First-principles data

Compound & System & Functional & Remark & Result \\
\hline
single gas-phase pair of neutral P and Bi atoms & lowest electronic state found, relative to the separate atoms & scalar-relativistic LDA & not checked against measurements & interatomic potential energy U(r) at r = 0.7 Å 622.0 eV; interatomic potential energy U(r) at r = 0.8 Å 379.2 eV; interatomic potential energy U(r) at r = 0.9 Å 236.0 eV \\
single gas-phase pair of neutral Li and Te atoms & lowest electronic state found, relative to the separate atoms & scalar-relativistic MP2 & not checked against measurements & interatomic potential energy U(r) at r = 0.35 Å 911.5 eV; interatomic potential energy U(r) at r = 0.4 Å 654.4 eV; interatomic potential energy U(r) at r = 0.45 Å 487.0 eV; interatomic potential energy U(r) at r = 0.5 Å 372.1 eV; interatomic potential energy U(r) at r = 0.6 Å 224.4 eV; interatomic potential energy U(r) at r = 0.7 Å 136.9 eV \\
an isolated pair of neutral F and K atoms & lowest electronic state found, relative to the separate atoms & scalar-relativistic LDA & not checked against measurements & interatomic potential energy U(r) at r = 0.4 Å 806.0 eV; interatomic potential energy U(r) at r = 0.45 Å 609.1 eV; interatomic potential energy U(r) at r = 0.5 Å 460.3 eV; interatomic potential energy U(r) at r = 0.6 Å 254.4 eV; interatomic potential energy U(r) at r = 0.7 Å 141.5 eV; interatomic potential energy U(r) at r = 0.8 Å 80.83 eV \\
single gas-phase pair of neutral H and Zr atoms & lowest electronic state found, relative to the separate atoms & scalar-relativistic PBE0 & not checked against measurements & interatomic potential energy U(r) at r = 0.05 Å 7663.0 eV; interatomic potential energy U(r) at r = 0.07 Å 4799.9 eV; interatomic potential energy U(r) at r = 0.1 Å 2815.5 eV; interatomic potential energy U(r) at r = 0.125 Å 1958.3 eV; interatomic potential energy U(r) at r = 0.15 Å 1422.7 eV; interatomic potential energy U(r) at r = 0.2 Å 824.9 eV \\
single gas-phase pair of neutral Sc and Y atoms & lowest electronic state found, relative to the separate atoms & scalar-relativistic PBE0 & not checked against measurements & interatomic potential energy U(r) at r = 2 Å 0.747 eV; interatomic potential energy U(r) at r = 2.2 Å -0.160 eV; interatomic potential energy U(r) at r = 2.4 Å -0.644 eV \\
single gas-phase pair of neutral S and Ca atoms & lowest electronic state found, relative to the separate atoms & scalar-relativistic ωB97M-V & not checked against measurements & interatomic potential energy U(r) at r = 1 Å 81.51 eV; interatomic potential energy U(r) at r = 1.1 Å 52.00 eV; interatomic potential energy U(r) at r = 1.2 Å 34.05 eV; interatomic potential energy U(r) at r = 1.3 Å 23.12 eV; interatomic potential energy U(r) at r = 1.4 Å 15.71 eV; interatomic potential energy U(r) at r = 1.5 Å 10.19 eV \\
single gas-phase pair of neutral P and Cs atoms & lowest electronic state found, relative to the separate atoms & scalar-relativistic MP2 & not checked against measurements & interatomic potential energy U(r) at r = 0.45 Å 1994.2 eV; interatomic potential energy U(r) at r = 0.5 Å 1499.1 eV; interatomic potential energy U(r) at r = 0.6 Å 896.4 eV; interatomic potential energy U(r) at r = 0.7 Å 544.5 eV; interatomic potential energy U(r) at r = 0.8 Å 346.9 eV; interatomic potential energy U(r) at r = 0.9 Å 233.6 eV \\
single gas-phase pair of neutral Xe and W atoms & lowest electronic state found, relative to the separate atoms & scalar-relativistic LDA & not checked against measurements; lacks spin-orbit coupling, which matters here & interatomic potential energy U(r) at r = 3.25 Å -0.214 eV \\
single gas-phase pair of neutral N and Kr atoms & lowest electronic state found, relative to the separate atoms & scalar-relativistic MP2 & not checked against measurements & interatomic potential energy U(r) at r = 1.6 Å 4.214 eV; interatomic potential energy U(r) at r = 1.8 Å 3.154 eV; interatomic potential energy U(r) at r = 2 Å 2.259 eV; interatomic potential energy U(r) at r = 2.2 Å 1.209 eV; interatomic potential energy U(r) at r = 2.4 Å 0.614 eV; interatomic potential energy U(r) at r = 2.6 Å 0.294 eV \\
single gas-phase pair of neutral Cl and Co atoms & lowest electronic state found, relative to the separate atoms & scalar-relativistic CCSD(T) & not checked against measurements & interatomic potential energy U(r) at r = 1.1 Å 36.40 eV; interatomic potential energy U(r) at r = 1.2 Å 22.42 eV; interatomic potential energy U(r) at r = 1.3 Å 13.20 eV; interatomic potential energy U(r) at r = 1.4 Å 7.054 eV; interatomic potential energy U(r) at r = 1.5 Å 2.982 eV; interatomic potential energy U(r) at r = 1.6 Å 0.345 eV \\
single gas-phase pair of neutral Ga and Sn atoms & lowest electronic state found, relative to the separate atoms & scalar-relativistic LDA & not checked against measurements & interatomic potential energy U(r) at r = 2.2 Å -1.881 eV; interatomic potential energy U(r) at r = 2.4 Å -2.557 eV \\
single gas-phase pair of neutral P and Rh atoms & lowest electronic state found, relative to the separate atoms & scalar-relativistic Hartree-Fock & not checked against measurements & interatomic potential energy U(r) at r = 1.1 Å 62.46 eV; interatomic potential energy U(r) at r = 1.2 Å 38.61 eV; interatomic potential energy U(r) at r = 1.3 Å 23.92 eV; interatomic potential energy U(r) at r = 1.4 Å 14.81 eV; interatomic potential energy U(r) at r = 1.5 Å 9.171 eV; interatomic potential energy U(r) at r = 1.6 Å 5.716 eV \\
single gas-phase pair of neutral Rb and Hg atoms & lowest electronic state found, relative to the separate atoms & scalar-relativistic Hartree-Fock & not checked against measurements & interatomic potential energy U(r) at r = 1.4 Å 53.20 eV; interatomic potential energy U(r) at r = 1.5 Å 37.47 eV; interatomic potential energy U(r) at r = 1.6 Å 26.85 eV; interatomic potential energy U(r) at r = 1.8 Å 14.53 eV; interatomic potential energy U(r) at r = 2 Å 8.368 eV; interatomic potential energy U(r) at r = 2.2 Å 4.974 eV \\
an isolated pair of neutral Si and Lu atoms & lowest electronic state found, relative to the separate atoms & scalar-relativistic Hartree-Fock & not checked against measurements & interatomic potential energy U(r) at r = 1.2 Å 51.69 eV; interatomic potential energy U(r) at r = 1.3 Å 34.06 eV; interatomic potential energy U(r) at r = 1.4 Å 22.74 eV; interatomic potential energy U(r) at r = 1.5 Å 15.36 eV; interatomic potential energy U(r) at r = 1.6 Å 10.45 eV; interatomic potential energy U(r) at r = 1.8 Å 4.759 eV \\
an isolated pair of neutral V and Br atoms & lowest electronic state found, relative to the separate atoms & scalar-relativistic MP2 & not checked against measurements & interatomic potential energy U(r) at r = 0.4 Å 2665.8 eV; interatomic potential energy U(r) at r = 0.45 Å 1862.1 eV; interatomic potential energy U(r) at r = 0.5 Å 1342.7 eV; interatomic potential energy U(r) at r = 0.6 Å 761.5 eV; interatomic potential energy U(r) at r = 0.7 Å 466.3 eV; interatomic potential energy U(r) at r = 0.8 Å 292.3 eV \\
single gas-phase pair of neutral Fe and Mo atoms & lowest electronic state found, relative to the separate atoms & scalar-relativistic Hartree-Fock & not checked against measurements & interatomic potential energy U(r) at r = 1.2 Å 41.83 eV; interatomic potential energy U(r) at r = 1.3 Å 27.90 eV; interatomic potential energy U(r) at r = 1.4 Å 20.01 eV; interatomic potential energy U(r) at r = 1.5 Å 14.71 eV; interatomic potential energy U(r) at r = 1.6 Å 10.99 eV; interatomic potential energy U(r) at r = 1.8 Å 6.051 eV \\
single gas-phase pair of neutral Ne and Fe atoms & lowest electronic state found, relative to the separate atoms & scalar-relativistic ωB97M-V & not checked against measurements & interatomic potential energy U(r) at r = 2.8 Å 0.096 eV \\
single gas-phase pair of neutral O and Cl atoms & lowest electronic state found, relative to the separate atoms & scalar-relativistic PBE0 & not checked against measurements & interatomic potential energy U(r) at r = 0.8 Å 68.14 eV; interatomic potential energy U(r) at r = 0.9 Å 35.47 eV; interatomic potential energy U(r) at r = 1 Å 17.27 eV; interatomic potential energy U(r) at r = 1.1 Å 7.228 eV; interatomic potential energy U(r) at r = 1.2 Å 1.796 eV; interatomic potential energy U(r) at r = 1.3 Å -1.021 eV \\
an isolated pair of neutral Rh and W atoms & lowest electronic state found, relative to the separate atoms & scalar-relativistic r²SCAN & not checked against measurements & interatomic potential energy U(r) at r = 0.4 Å 7530.6 eV; interatomic potential energy U(r) at r = 0.45 Å 5221.8 eV; interatomic potential energy U(r) at r = 0.5 Å 3676.5 eV; interatomic potential energy U(r) at r = 0.6 Å 1966.4 eV; interatomic potential energy U(r) at r = 0.7 Å 1120.2 eV; interatomic potential energy U(r) at r = 0.8 Å 650.2 eV \\
single gas-phase pair of neutral Ge and Ta atoms & lowest electronic state found, relative to the separate atoms & scalar-relativistic ωB97M-V & not checked against measurements & interatomic potential energy U(r) at r = 0.8 Å 465.7 eV; interatomic potential energy U(r) at r = 0.9 Å 283.2 eV \\
single gas-phase pair of neutral F and Si atoms & lowest electronic state found, relative to the separate atoms & scalar-relativistic LDA & not checked against measurements & interatomic potential energy U(r) at r = 0.8 Å 71.35 eV; interatomic potential energy U(r) at r = 0.9 Å 36.52 eV; interatomic potential energy U(r) at r = 1 Å 16.47 eV; interatomic potential energy U(r) at r = 1.1 Å 5.136 eV; interatomic potential energy U(r) at r = 1.2 Å -1.166 eV; interatomic potential energy U(r) at r = 1.3 Å -4.562 eV \\
single gas-phase pair of neutral Sc and I atoms & lowest electronic state found, relative to the separate atoms & scalar-relativistic LDA & not checked against measurements & interatomic potential energy U(r) at r = 0.6 Å 1049.7 eV; interatomic potential energy U(r) at r = 0.7 Å 621.4 eV; interatomic potential energy U(r) at r = 0.8 Å 394.0 eV; interatomic potential energy U(r) at r = 0.9 Å 262.7 eV; interatomic potential energy U(r) at r = 1 Å 178.7 eV; interatomic potential energy U(r) at r = 1.1 Å 121.4 eV \\
single gas-phase pair of neutral Al and Kr atoms & lowest electronic state found, relative to the separate atoms & scalar-relativistic ωB97M-V & not checked against measurements & interatomic potential energy U(r) at r = 0.2 Å 8892.5 eV; interatomic potential energy U(r) at r = 0.25 Å 5556.5 eV; interatomic potential energy U(r) at r = 0.3 Å 3622.4 eV; interatomic potential energy U(r) at r = 0.35 Å 2467.3 eV; interatomic potential energy U(r) at r = 0.4 Å 1754.7 eV; interatomic potential energy U(r) at r = 0.45 Å 1295.7 eV \\
single gas-phase pair of neutral Cl and Fe atoms & lowest electronic state found, relative to the separate atoms & scalar-relativistic LDA & not checked against measurements & interatomic potential energy U(r) at r = 0.5 Å 854.5 eV; interatomic potential energy U(r) at r = 0.6 Å 493.9 eV; interatomic potential energy U(r) at r = 0.7 Å 278.4 eV; interatomic potential energy U(r) at r = 0.8 Å 155.9 eV; interatomic potential energy U(r) at r = 0.9 Å 91.40 eV; interatomic potential energy U(r) at r = 1 Å 56.36 eV \\
single gas-phase pair of neutral C and Mg atoms & lowest electronic state found, relative to the separate atoms & scalar-relativistic MP2 & not checked against measurements & interatomic potential energy U(r) at r = 0.07 Å 9408.9 eV; interatomic potential energy U(r) at r = 0.1 Å 5602.4 eV; interatomic potential energy U(r) at r = 0.125 Å 3932.7 eV; interatomic potential energy U(r) at r = 0.15 Å 2895.9 eV; interatomic potential energy U(r) at r = 0.2 Å 1750.1 eV; interatomic potential energy U(r) at r = 0.25 Å 1166.3 eV \\
single gas-phase pair of neutral Co and Pd atoms & lowest electronic state found, relative to the separate atoms & scalar-relativistic PBE0 & not checked against measurements & interatomic potential energy U(r) at r = 0.7 Å 559.2 eV; interatomic potential energy U(r) at r = 0.8 Å 321.8 eV; interatomic potential energy U(r) at r = 0.9 Å 193.5 eV; interatomic potential energy U(r) at r = 1 Å 119.4 eV; interatomic potential energy U(r) at r = 1.1 Å 74.31 eV; interatomic potential energy U(r) at r = 1.2 Å 46.08 eV \\
single gas-phase pair of neutral Co and Tl atoms & lowest electronic state found, relative to the separate atoms & scalar-relativistic LDA & not checked against measurements; lacks spin-orbit coupling, which matters here & interatomic potential energy U(r) at r = 1 Å 178.8 eV; interatomic potential energy U(r) at r = 1.1 Å 114.7 eV; interatomic potential energy U(r) at r = 1.2 Å 73.57 eV; interatomic potential energy U(r) at r = 1.3 Å 46.11 eV; interatomic potential energy U(r) at r = 1.4 Å 28.59 eV; interatomic potential energy U(r) at r = 1.5 Å 17.42 eV \\
an isolated pair of neutral Zr and La atoms & lowest electronic state found, relative to the separate atoms & scalar-relativistic MP2 & not checked against measurements; far from CCSD(T), as second order isn't enough & interatomic potential energy U(r) at r = 1.8 Å 5.844 eV \\
an isolated pair of neutral K and Ca atoms & lowest electronic state found, relative to the separate atoms & scalar-relativistic PBE0 & not checked against measurements & interatomic potential energy U(r) at r = 0.2 Å 7439.4 eV; interatomic potential energy U(r) at r = 0.25 Å 4800.0 eV; interatomic potential energy U(r) at r = 0.3 Å 3189.4 eV; interatomic potential energy U(r) at r = 0.35 Å 2187.3 eV; interatomic potential energy U(r) at r = 0.4 Å 1558.9 eV; interatomic potential energy U(r) at r = 0.45 Å 1146.4 eV \\
an isolated pair of neutral Be and Ir atoms & lowest electronic state found, relative to the separate atoms & scalar-relativistic CCSD(T) & not checked against measurements & interatomic potential energy U(r) at r = 0.15 Å 8963.6 eV; interatomic potential energy U(r) at r = 0.2 Å 4938.4 eV; interatomic potential energy U(r) at r = 0.25 Å 3014.0 eV; interatomic potential energy U(r) at r = 0.3 Å 1975.4 eV; interatomic potential energy U(r) at r = 0.35 Å 1346.4 eV; interatomic potential energy U(r) at r = 0.4 Å 939.4 eV \\
single gas-phase pair of neutral B and Rb atoms & lowest electronic state found, relative to the separate atoms & scalar-relativistic r²SCAN & not checked against measurements & interatomic potential energy U(r) at r = 0.9 Å 69.74 eV; interatomic potential energy U(r) at r = 1 Å 45.13 eV; interatomic potential energy U(r) at r = 1.1 Å 29.30 eV; interatomic potential energy U(r) at r = 1.2 Å 19.23 eV; interatomic potential energy U(r) at r = 1.3 Å 12.81 eV; interatomic potential energy U(r) at r = 1.4 Å 8.681 eV \\
single gas-phase pair of neutral V and Pt atoms & lowest electronic state found, relative to the separate atoms & scalar-relativistic Hartree-Fock & not checked against measurements & interatomic potential energy U(r) at r = 0.3 Å 9987.5 eV; interatomic potential energy U(r) at r = 0.35 Å 6668.5 eV; interatomic potential energy U(r) at r = 0.4 Å 4551.2 eV; interatomic potential energy U(r) at r = 0.45 Å 3191.4 eV; interatomic potential energy U(r) at r = 0.5 Å 2303.1 eV; interatomic potential energy U(r) at r = 0.6 Å 1269.6 eV \\